Simulation summary

When GeP2 [Pa-3] is calculated with DFT (r2SCAN), the V/N is 17.7 Å^3/atom. We ran Boltzmann equation in r2SCAN+U on Ni2O3 [C2/m] (temperature: 300) (remark: without scattering by spins) and found that its average lattice thermal conductivity at 300 K from the Boltzmann transport equation with r2SCAN+U is 24.67 W/(m·K), its r2SCAN+U phonon thermal conductivity at 300 K in the direction of poorest heat conduction is 8.18 W/(m·K) and its κ_lat anisotropy (most conductive over least conductive direction) at T = 300 K calculated with r2SCAN+U is 5.3. When Mo2RuAl4B2 [Cmmm] is calculated with DFT (r2SCAN), the magnetic moment is 0.00 μB/atom. When Zr4Nb4Ni [C2/m] is calculated with anisotropic Eliashberg theory in PBEsol, the superconducting critical temperature Tc (anisotropic Migdal–Eliashberg) is 12.4 K. We ran r2SCAN+rVV10 on V6SiAs [F4132] and found that its ρ is 6.61 g/cm3, its energy above the convex hull of competing phases is -4 meV per atom, its cohesive energy Ec is 5.21 eV/atom and its electronic density of states at the Fermi level N(EF) is 1.11 per eV per atom. We ran an optimally tuned hybrid (PBE-based) on Ba3Zr2O7 [I4/mmm] and found that its tuned short-range exact-exchange admixture is 23.8 % and its second central moment of the Wannier function used in the tuning procedure is 1.57 Å². When Li2In3AlGe2Sb2 [C2] is calculated with DFT (r2SCAN), the theoretical Eg^dir is 0.39 eV. When RhVO4 [I41md] is calculated with r2SCAN+U with independent particles and r2SCAN+U's gap, the spread in the absorption edge across light polarizations is 0.12 eV, the high-frequency dielectric constant ε∞ in the independent-particle approximation is 16.76, the absorption coefficient at 589 nm is 33.66 per μm and the maximum theoretical power conversion efficiency (PCE) of a solar absorber layer 50 nm thick is 6.2 %. When WBO3 [R-3c] is calculated with DFT (r2SCAN), the magnetic moment is 0.00 μB/atom. We ran r2SCAN+U on V2WO8 [P212121] and found that its modulus of rigidity (G) is 44 GPa and its modulus of elasticity in tension is 96 GPa. When SnWMo2O8 [P-1] is calculated with DFT (r2SCAN), the formation energy per atom is -2.01 eV/atom. We ran r2SCAN+rVV10 on NdHf3S6 [Cmcm] and found that its plasma energy (minimum over polarisation directions) is 2.56 eV, its second-largest principal plasma energy ħω_p as a fraction of the largest is 0.97, its planar-surface αs is 59 %, its visible light transmittance of a film 10 nm thick is 70 %, its −ε′/ε″ (633 nm) is 0.00 and its optical reflectance for 633 nm light is 18 %.